First-principles data

We ran r2SCAN on monoclinic Au2 Ba6 Rh1 (#14) and found that its PDOS(EF) of barium 5d orbitals per eV per atom of Ba is 0.68, its PDOS(EF) of rhodium 4d orbitals per eV per atom of Rh is 0.12 and its PDOS(EF) of gold 5d orbitals per eV per atom of Au is 0.021.
We ran r2SCAN on tetragonal Al1 Ge3 La2 Pd4 (#115) and found that its PDOS(EF) of lanthanum 5d orbitals per eV per atom of La is 0.85, its PDOS(EF) of lanthanum 4f orbitals per eV per atom of La is 0.084, its PDOS(EF) of palladium 4d orbitals per eV per atom of Pd is 0.31, its PDOS(EF) of aluminum 3p orbitals per eV per atom of Al is 0.57, its PDOS(EF) of germanium 4s orbitals per eV per atom of Ge is 0.026 and its PDOS(EF) of germanium 4p orbitals per eV per atom of Ge is 0.54.
When Pr2Ir2O7 (Fd-3m) is calculated with r2SCAN, the PDOS(EF) of praseodymium 5d orbitals per eV per atom of Pr is 0.048, the PDOS(EF) of iridium 5d orbitals per eV per atom of Ir is 1.20 and the PDOS(EF) of oxygen 2p orbitals per eV per atom of O is 0.19.
When Ta6NbCo6 (R-3m) is calculated with r2SCAN, the PDOS(EF) of tantalum 5d orbitals per eV per atom of Ta is 0.84, the PDOS(EF) of niobium 4d orbitals per eV per atom of Nb is 0.49 and the PDOS(EF) of cobalt 3d orbitals per eV per atom of Co is 0.87.
We ran r2SCAN on orthorhombic Fe1 N1 Zr3 (#63) and found that its PDOS(EF) of zirconium 4d orbitals per eV per atom of Zr is 0.66, its PDOS(EF) of iron 3d orbitals per eV per atom of Fe is 0.89 and its PDOS(EF) of nitrogen 2p orbitals per eV per atom of N is 0.070.
We ran r2SCAN+rVV10 on HfSbSe4 (C2/m) and found that its PDOS(EF) of hafnium 5d orbitals per eV per atom of Hf is 0.36, its PDOS(EF) of antimony 5s orbitals per eV per atom of Sb is 0.37, its PDOS(EF) of antimony 5p orbitals per eV per atom of Sb is 0.041 and its PDOS(EF) of selenium 4p orbitals per eV per atom of Se is 0.29.
We ran r2SCAN on orthorhombic Ru3 Zn1 Zr4 (#47) and found that its PDOS(EF) of zirconium 4d orbitals per eV per atom of Zr is 0.31, its PDOS(EF) of ruthenium 4d orbitals per eV per atom of Ru is 0.18 and its PDOS(EF) of zinc 3d orbitals per eV per atom of Zn is 0.007.
When tetragonal Y1 Zn1 Zr2 (#99) is calculated with r2SCAN, the PDOS(EF) of yttrium 4d orbitals per eV per atom of Y is 0.93, the PDOS(EF) of zirconium 4d orbitals per eV per atom of Zr is 0.77 and the PDOS(EF) of zinc 3d orbitals per eV per atom of Zn is 0.013.
We ran r2SCAN+rVV10 on rhombohedral Hf1 Pu3 Rb4 Se8 (#166) and found that its PDOS(EF) of plutonium 6d orbitals per eV per atom of Pu is 0.25, its PDOS(EF) of plutonium 5f orbitals per eV per atom of Pu is 2.20, its PDOS(EF) of hafnium 5d orbitals per eV per atom of Hf is 0.45 and its PDOS(EF) of selenium 4p orbitals per eV per atom of Se is 0.031.
When Ba4CeRh3O12 (C2/m) is calculated with r2SCAN, the PDOS(EF) of barium 5d orbitals per eV per atom of Ba is 0.041, the PDOS(EF) of cerium 5d orbitals per eV per atom of Ce is 0.014, the PDOS(EF) of cerium 4f orbitals per eV per atom of Ce is 0.098, the PDOS(EF) of rhodium 4d orbitals per eV per atom of Rh is 0.97 and the PDOS(EF) of oxygen 2p orbitals per eV per atom of O is 0.25.
When tetragonal Au3 Be1 Sr1 (#129) is calculated with r2SCAN, the PDOS(EF) of strontium 4d orbitals per eV per atom of Sr is 0.28 and the PDOS(EF) of gold 5d orbitals per eV per atom of Au is 0.059.
We ran r2SCAN on orthorhombic In1 Ni2 Sn1 (#25) and found that its PDOS(EF) of nickel 3d orbitals per eV per atom of Ni is 0.69, its PDOS(EF) of indium 5s orbitals per eV per atom of In is 0.028, its PDOS(EF) of indium 5p orbitals per eV per atom of In is 0.28, its PDOS(EF) of tin 5s orbitals per eV per atom of Sn is 0.041 and its PDOS(EF) of tin 5p orbitals per eV per atom of Sn is 0.29.
We ran r2SCAN on monoclinic Mo2 Ta1 V6 (#12) and found that its PDOS(EF) of tantalum 5d orbitals per eV per atom of Ta is 0.65, its PDOS(EF) of vanadium 3d orbitals per eV per atom of V is 1.27 and its PDOS(EF) of molybdenum 4d orbitals per eV per atom of Mo is 0.45.
We ran r2SCAN on orthorhombic B1 Pd8 Sn2 (#71) and found that its PDOS(EF) of palladium 4d orbitals per eV per atom of Pd is 0.24, its PDOS(EF) of tin 5s orbitals per eV per atom of Sn is 0.088, its PDOS(EF) of tin 5p orbitals per eV per atom of Sn is 0.40 and its PDOS(EF) of boron 2p orbitals per eV per atom of B is 0.36.
When tetragonal B2 Ga1 Mg2 Ni5 (#127) is calculated with r2SCAN, the PDOS(EF) of nickel 3d orbitals per eV per atom of Ni is 0.73, the PDOS(EF) of gallium 4s orbitals per eV per atom of Ga is 0.052, the PDOS(EF) of gallium 4p orbitals per eV per atom of Ga is 0.32 and the PDOS(EF) of boron 2p orbitals per eV per atom of B is 0.47.
When SrIrPdGaSn (P4/nmm) is calculated with r2SCAN, the PDOS(EF) of tin 5p orbitals per eV per atom of Sn is 0.44.